Sc4Ta2N7 [I4/mmm] by r²SCAN+rVV10 => average volume per atom 11 Å^3/atom